First-principles data

Task: estimate the DD-PBE0 on HSE06 geometries result for Hg on Al's site in wurtzite AlN (P63mc) (charge 0, spin 1/2, about C3v symmetry, nucleus: N with 3 Al at 1.83 to 1.87 Å and 1 Hg at 2.16 Å, 3.54 Å from the atom with the most spin, mean of 3 alike).
Answer: ¹⁴N isotropic hyperfine coupling constant 0.83 MHz, ¹⁴N anisotropic hyperfine constant b (A∥ = a + 2b) 3.23 MHz, e²Qq/h (¹⁴N) 2.06 MHz and net spin within the atom's Voronoi cell 0.059 electrons